Computed values

amorphous InGaZnO4 surface model (OH coverage = 6.9 nm⁻²), band of the skeletal bend at O bonded to Al, C and Ga (mixed with the Al-O stretch of O bonded to Al, C and Ga; one mode per cell) at the reacting site before the step O-AlMe(OiPr)* + H2O → O-Al(OH)(OiPr)* + CH4 (earlier: AlMe2(OiPr) monomer binds at O-H and loses Me as CH4), slab model with a cell area of 1.2 nm²; r2SCAN+rVV10 (remark: such values missed their lab check in r2SCAN+rVV10; one small patch, and a learned potential made the glass); harmonic wavenumber 641 cm-1; harmonic wavenumber with D in place of H 594 cm-1
clean Si(001)-2×1, band of the antisymmetric stretch of H bonded to Ge and Si (one mode per cell) at the reacting site after the step Ge2H6(g) → Ge2H5* + H* (at neighbouring atoms of two dimers in one row (bare Si and bare Ge)), 2.4 nm² cell; r2SCAN+rVV10 (remark: the product may have lower forms); harmonic wavenumber 1591 cm-1; harmonic wavenumber with D in place of H 1128 cm-1
zinc-blende ZnSe (F-43m, cubic), Li(Zn)–v(Se) pair, charge -1, C3v symmetry, local vibrational mode: the only one, 2-fold degenerate; RPBE at r2SCAN's lattice (remark: the structure may be metastable in r2SCAN); harmonic wavenumber (64-site cell, one k-point) 370 cm-1
α-cristobalite SiO2(101) with 4.9 single silanols per nm², band of the Mo-O stretch of O bonded to Mo (the lower in wavenumber of 2 such; one mode per cell) at the reacting site after the step O-SiMe3* + MoO2Cl2 → O-MoO2Cl* + SiMe3Cl (earlier: SiMe3(NMe2) binds at O-H and loses NMe2 as HNMe2), 1.6 nm² cell; DFT-PBEsol (remark: such values missed their lab check in r2SCAN+rVV10; the product may have lower forms); harmonic wavenumber 947 cm-1